{"formula": "orthorhombic Ga₄MnKCsO₉", "sg": "Cmcm", "xc": "r2SCAN+U", "formation energy from the elements [eV atom⁻¹]": -2.08}
{"formula": "hexagonal MnCsSb", "sg": "P6₃/mmc", "xc": "r2SCAN+rVV10", "formation energy from the elements [eV atom⁻¹]": -0.35}
{"formula": "monoclinic NbRuNa₂O₆", "sg": "C2/m", "xc": "r2SCAN+rVV10", "formation energy from the elements [eV atom⁻¹]": -2.10}
{"formula": "cubic RhLi₃", "sg": "Fm-3m", "xc": "r2SCAN", "formation energy from the elements [eV atom⁻¹]": 0.00}